A surface Mo atom (bonded to 10 Mo, and to O of the adsorbate; 1.2 Å below the adsorbate-free surface's top heavy atom) beside reacted HCOOH (split into CHO2 (on Mo) and H (on O)) on p(2×1)-O/Mo(110) (0.5 ML, threefold hollow) (areal coverage of 0.89 per square nanometer) was studied in r2SCAN ΔSCF on r2SCAN+rVV10 geometries (remark: other products may be lower), where its core-level Mo 3d5/2 binding energy (from the Fermi level, calibrated to one measured line) equals 227.71 eV, its core-level Mo 3d5/2 binding-energy shift (relative to the substrate's own line) equals -0.19 eV, its initial-state part of the Mo 3d5/2 shift (relative to the substrate's own line) equals -0.08 eV and its final-state (screening) part of the Mo 3d5/2 shift (relative to the substrate's own line) equals -0.11 eV.

Within B3LYP-D4/C-PCM, the first intermediate in the aqueous cleavage of the Hf-O bond of HfF3-OSi(OH)3 (a cluster model of a silicate of Hf) by F⁻ (3 further explicit waters, etchant at 1 mol/L, a path on which the metal first binds the new group; at this point: with the bond whole and a new group other than water on the metal) is found to have a Hf-O distance (bond to the leaving group) of 2.039 Å.

Within DFT (r2SCAN), the 96 O atoms in amorphous InGaZnO4 (defect-free, quenched sample 2) (remark: such values missed their lab check; a learned potential made the glass) is found to have a mean size of the quadrupole coupling C_Q of ¹⁷O (over all) of 3.68 MHz, a mean size of the quadrupole coupling C_Q of ¹⁷O (over the 50 bonded to 3 metals) of 4.69 MHz and a mean size of the quadrupole coupling C_Q of ¹⁷O (over the 45 bonded to 4 metals) of 2.58 MHz.

An O atom (bonded to 2 In and 2 Zn; 3.45 Å from the defect) at interstitial H (charge +1; as a hydroxyl; nearest metals Ga at 2.4 Å, Zn at 2.6 Å, In at 2.6 Å, Ga at 3.1 Å and Ga at 3.5 Å) in non-crystalline In–Ga–Zn oxide with [In]:[Ga]:[Zn] = 1:1:4 was studied in DFT (r2SCAN) (remark: not checked against measurements; a learned potential made the glass; without the cell's charged background, about 0.2 eV higher per unit of positive charge; with the core hole its sign may differ), where its initial-state O 1s binding-energy shift (relative to its element's mean in the defect-free film) equals 0.23 eV and its initial-state O 1s binding-energy shift (relative to the same atom without the defect) equals 0.12 eV.

Within one-shot HSE06 on r2SCAN+rVV10 orbitals and geometries, the 4-cation-layer brookite TiO2(001) slab in vacuum (Miller indices referred to a 9.2 × 5.4 × 5.1 Å cell, clean surface) (remark: not checked against measurements; one-shot gaps come out too wide in this compound; the k-mesh can miss a band edge) is found to have an electron affinity (from the bulk band edge, mean of both faces) of 3.88 eV.

The reaction [C4H10O3Si]H* + Ru(EtCp)2 → [C4H10O3Si]Ru(EtCp)* + EtCpH (Ru(EtCp)2 = bis(ethylcyclopentadienyl)ruthenium) at a full inhibitor layer of butyltrihydroxysilane (bound by Si(nBu)(OH)3 + NH2* → SiC4H11O3* + NH3; 3.4 per nm²), less one molecule per cell, on a-Si3N4 with 4.3 NH2/nm² and 4.3 NH/nm² (1.16 nm² surface unit cell) was studied in HSE06-D3(BJ)//r2SCAN+rVV10 (remark: not checked against measurements; its edge-sharing tetrahedra may be unusually reactive; one patch of a glass that a learned potential made; the reference layer relaxed to a lower form; the slab has a lower form), where its transition-state energy (relative to the separated reactants) equals 1.29 eV, its activation barrier (from the adsorbed state) equals 2.58 eV, its reaction energy (from the separated reactants to the adsorbed products) equals 0.38 eV and its reaction energy (from the separated reactants to the separated products) equals 2.07 eV.

Within r2SCAN with HSE06 band edges, Sr(C) in 4H-silicon carbide (P6_3mc, no. 186) (substitutional site 2a, coordination number 4 with Si ligands, mean bond length at the site 1.89 Å) (remark: a lower state may be missing; an unsure finite-size correction) is found to have a zero phonon line (hole capture at charge +2) of 1.64 eV, a relaxation energy (hole capture at charge +2) of 0.30 eV, a mean phonon energy (hole capture at charge +2) of 81 meV, a lower bound on the Huang Rhys factor (hole capture at charge +2) of 3.7, a classical barrier to nonradiative capture (hole capture at charge +2) of 1.51 eV and an emission width at 300 K (hole capture at charge +2) of 0.38 eV.

Within HSE06 on r2SCAN geometries, a Ga atom (bonded to 4 O at 1.80 to 1.89 Å) (the lower in coupling of 2 such) in glassy Ga2O3 (quenched structure 3, no defects) (remark: such values missed their lab check; a learned potential made the glass) is found to have a quadrupole coupling C_Q of ⁷¹Ga of -19.5 MHz.